Calculated properties

## V2BN (space group Cmcm)
r2SCAN results
crystal elongation from the Wulff construction: 1.01
Wulff shape flatness: 1.408
area-weighted mean surface energy from the Wulff construction: 1.92 J m⁻²
E_f of a 5 nm nanoparticle: -0.941 eV atom⁻¹

## FeSiB (space group C2/m)
r2SCAN results
crystal elongation from the Wulff construction: 1.39
Wulff shape flatness: 1.07
percentage of total facet area from the dominant form in the equilibrium morphology: 36 %
area-weighted mean surface energy from the Wulff construction: 2.102 J m⁻²
E_f of a 5 nm nanoparticle: 0.000 eV atom⁻¹
sphericity Ψ of the equilibrium particle shape: 0.91

## Pt3Co13 (space group P-6m2)
r2SCAN results
crystal elongation from the Wulff construction: 1
Wulff shape flatness: 1.04
percentage of total facet area from the dominant form in the equilibrium morphology: 28 %
area-weighted mean surface energy from the Wulff construction: 2.20 J m⁻²
E_f of a 5 nm nanoparticle: 0.153 eV atom⁻¹
sphericity Ψ of the equilibrium particle shape: 0.96

## V3Sb4 (space group C2/m)
r²SCAN+rVV10 results
crystal elongation from the Wulff construction: 1.05
Wulff shape flatness: 1.085
percentage of total facet area from the dominant form in the equilibrium morphology: 26 %
area-weighted mean surface energy from the Wulff construction: 1.17 J m⁻²
E_f of a 5 nm nanoparticle: -0.062 eV atom⁻¹
sphericity Ψ of the equilibrium particle shape: 0.94

## Mn3N4 (space group Pnma)
r2SCAN results
crystal elongation from the Wulff construction: 1.06
Wulff shape flatness: 1.06
percentage of total facet area from the dominant form in the equilibrium morphology: 29 %
area-weighted mean surface energy from the Wulff construction: 1.624 J m⁻²
E_f of a 5 nm nanoparticle: -0.197 eV atom⁻¹
sphericity Ψ of the equilibrium particle shape: 0.94

## Ag4P2S7 (space group C2/c)
r²SCAN+rVV10 results
crystal elongation from the Wulff construction: 1.03
Wulff shape flatness: 1.283
percentage of total facet area from the dominant form in the equilibrium morphology: 30 %
area-weighted mean surface energy from the Wulff construction: 0.38 J m⁻²
E_f of a 5 nm nanoparticle: -0.187 eV atom⁻¹
sphericity Ψ of the equilibrium particle shape: 0.90

## Cs3Tl2I7 (space group I4/mmm)
r2SCAN results
crystal elongation from the Wulff construction: 1
Wulff shape flatness: 1.19
sphericity Ψ of the equilibrium particle shape: 0.92
A({001})/A_total from the Wulff construction: 26.7 %

## NbSc3O (space group Pm-3m)
r2SCAN results
crystal elongation from the Wulff construction: 1
Wulff shape flatness: 1
area-weighted mean surface energy from the Wulff construction: 1.375 J m⁻²
E_f of a 5 nm nanoparticle: -0.964 eV atom⁻¹